DFT results

Mn on Hf's site in monoclinic HfO2 (P21/c) (net spin 4 μB at charge -1 and 5 μB at charge -2) was studied in HISS (remark: such barriers missed their lab check, and real ones can be far lower), where its classical electron-capture energy barrier from the crossing of the configuration-coordinate curves, initial charge -1 equals 0.38 eV and its Marcus barrier for conduction-band electron capture by the -1 charge state equals 0.45 eV.
Within r2SCAN+rVV10 + transition-state theory with a kT/h prefactor, V_O near the SiO2/Si0.75Ge0.25(001) interface, Si0.75Ge0.25 strained to Si (0.9 Å into the Si0.75Ge0.25 from interface 1, total charge 0, reaction: Si-Si + H2 → Si-H + H-Si) (remark: one path at one site in one model; not checked against measurements) is found to have a base-10 logarithm of the reverse rate constant (s⁻¹) including zero-point energy at 125 °C of -11.5 and a base-10 logarithm of the reverse rate constant (s⁻¹) including zero-point energy at 400 °C of -1.3.